Simulation summary

Within r2SCAN ΔSCF on r2SCAN+rVV10 geometries, an O atom (in C9H17N2O3Ti; bonded to C and O) of the adsorbed product of the step O-Ti(C5H5)(NMe2)2* + O3 → O-Ti(NMe2)2(C5H5O3)* (earlier: TiCp(NMe2)3 binds at O-H and loses NMe2 as HNMe2) on (101) surface of α-cristobalite SiO2 with a single-silanol density of 4.9 nm⁻² (at a coverage of 0.61/nm²) (remark: not checked against measurements; the product may have lower forms; less sure, as electrons probably drifted into a level that the hole pulls down) is found to have a ΔBE(O 1s) vs. O bonded to O in O3(g) of -2.60 eV and a final-state contribution to the O 1s core-level shift relative to O bonded to O in gas-phase O3 of -1.83 eV.

An O atom (bonded to 2 Si at 1.62 Å with an angle of 128°; 3.1 Å from the defect's centre; 2.1 Å into the amorphous SiO2 from the interface) at an N dangling bond (backed by two Si) with O in place of the N (charge 0; 0.1 Å into the amorphous SiO2 from the interface) in a stack of nitrided SiO2/Si0.75Ge0.25(110) (strained to Si) was studied in HSE06 ΔSCF (remark: atoms' shifts narrowly missed their lab check; one small model of the interface), where its O 1s chemical shift relative to the same atom in the absence of the defect equals -0.26 eV.

An O atom (bonded to 3 Al at 1.76 to 1.84 Å; 2.2 Å from the defect's centre; 2.8 Å into the amorphous Al2O3 from the interface) at an O vacancy (charge +2; 4.4 Å into the amorphous Al2O3 from the interface) in a stack of non-crystalline Al2O3 on the (-201) plane of beta-phase Ga2O3 was studied in HSE06 ΔSCF (remark: atoms' shifts narrowly missed their lab check; one small model of the interface; the glass has partly ordered; includes this model's interface dipole), where its ΔBE of the O 1s level relative to the mean β-Ga2O3 line without the defect equals 2.67 eV.

An O atom (neighbours Zn at 1.87 Å (which has 4 O), Ga at 1.90 Å (3 O), In at 2.04 Å (5 O); 3.27 Å from the defect) at an O vacancy (charge 0; the missing O was bonded to 2 Ga and 1 Zn; nearest metals Zn at 1.6 Å, Ga at 1.7 Å, Ga at 2.3 Å, Ga at 2.8 Å and Zn at 3.7 Å) in a-InGaZnO (In:Ga:Zn = 1:2:1) was studied in HSE06 ΔSCF on r2SCAN geometries (remark: not checked against measurements; a learned potential made the glass), where its oxygen 1s core-level binding energy minus its mean value in the film without defects equals -0.24 eV.

An O atom (neighbours Zn at 1.86 Å (which has 3 O), Zn at 1.97 Å (4 O), Zn at 2.05 Å (3 O), Zn at 2.07 Å (4 O); 2.51 Å from the defect) at an O vacancy holding two H (charge 0; as two H on metals; the missing O was bonded to 2 In and 2 Zn; nearest metals In at 2.2 Å, In at 2.2 Å, Zn at 2.4 Å, Zn at 3.1 Å and Zn at 3.1 Å) in amorphous In-Ga-Zn oxide (In:Ga:Zn = 2:1:3) was studied in HSE06 ΔSCF on r2SCAN geometries (remark: not checked against measurements; a learned potential made the glass), where its oxygen 1s core-level binding energy minus its mean value in the film without defects equals -0.27 eV.

Within HSE06 ΔSCF on r2SCAN geometries, an O atom (neighbours Ga at 1.91 Å (which has 4 O), In at 2.25 Å (5 O), In at 2.26 Å (5 O), In at 2.53 Å (6 O); 3.18 Å from the defect) at an O vacancy (charge +2; the missing O was bonded to 2 In and 2 Ga; nearest metals Ga at 2.3 Å, In at 2.3 Å, Ga at 2.4 Å, In at 2.6 Å and Ga at 3.4 Å) in a-In-Ga-O (cation ratio In:Ga = 3:1) (remark: not checked against measurements; a learned potential made the glass; includes a lasting rearrangement of the glass; without the cell's charged background, about 0.2 eV higher per unit of positive charge) is found to have an oxygen 1s core-level binding energy minus its mean value in the film without defects of 0.81 eV.

An O atom (of a hydroxyl; neighbours Ga at 1.89 Å (which has 5 O), In at 2.10 Å (6 O), Zn at 2.27 Å (5 O); H at 0.990 Å; 0.99 Å from the defect) at interstitial H (charge +1; as a hydroxyl; nearest metals Ga at 2.4 Å, Ga at 2.5 Å, Ga at 2.6 Å, In at 2.8 Å and Zn at 2.8 Å) in a-InGaZnO (In:Ga:Zn = 2:3:1) was studied in LAK ΔSCF on r2SCAN geometries (remark: a learned potential made the glass; without the cell's charged background, about 0.2 eV higher per unit of positive charge), where its oxygen 1s core-level binding energy minus its mean value in the film without defects equals 1.30 eV.

Within r2SCAN ΔSCF on HSE06 geometries, an O atom (bonded to 2 Al at 1.85 to 1.98 Å and 2 Zn at 2.03 to 2.05 Å; 2.2 Å from the defect's centre; 0.3 Å into the amorphous Al2O3 from the interface) at an O vacancy (charge +2; 0.1 Å into the amorphous Al2O3 from the interface) in a stack of non-crystalline Al2O3 layer over a non-crystalline InGaZn4O7 underlayer (remark: atoms' shifts narrowly missed their lab check; one small model of the interface; includes a wider rearrangement of the stack) is found to have an O 1s chemical shift relative to the same atom in the absence of the defect of 0.95 eV.